Q: What does B2GP-PLYP-D3(BJ)//ωB97X-D3(BJ) give for the gas-phase dissociative electron attachment e⁻ + HfCp(OH) → Hf(OH) + Cp⁻ (remark: not checked against measurements)?
A: The thermodynamic threshold (T = 0 K) is 2.59 eV.

Task: estimate the DFT (r2SCAN) result for an In atom (bonded to 6 O; 2.70 Å from the defect) at an O vacancy holding two H (charge +2; as one H on metal and a hydroxyl; the missing O was bonded to 1 In and 2 Ga; nearest metals Ga at 1.8 Å, In at 2.1 Å, Ga at 2.2 Å, In at 3.3 Å and Ga at 3.6 Å) in amorphous In-Ga-O with In:Ga = 1:2 (remark: not checked against measurements; a learned potential made the glass; the structure isn't a minimum in HSE06; without the cell's charged background, about 0.2 eV higher per unit of positive charge; with the core hole its sign may differ).
Answer: In 1s XPS binding energy shift (initial-state approximation) referenced to the mean of all In sites in the defect-free film -0.38 eV and defect-induced initial-state shift in the In 1s binding energy of the same atom 0.12 eV

Task: estimate the B2GP-PLYP-D3(BJ)//ωB97X-D3(BJ) result for the gas-phase dissociative electron attachment e⁻ + Ni(EtCp)F → NiF + EtCp⁻ (remark: not checked against measurements).
Answer: thermodynamic threshold (T = 0 K) 1.41 eV

Task: estimate the ωB97M-V//PBE0-D3(BJ) result for the gas-phase reaction WO2Cl2 → WO2Cl + Cl.
Answer: bond-breaking enthalpy at 298 K 438.9 kJ mol⁻¹, reaction Gibbs energy, ΔrG, at T = 298 K and p = 1 bar 394 kJ mol⁻¹, reaction Gibbs energy, ΔrG, at T = 500 K and p = 1 bar 364 kJ mol⁻¹ and reaction Gibbs energy, ΔrG, at T = 700 K and p = 1 bar 335 kJ mol⁻¹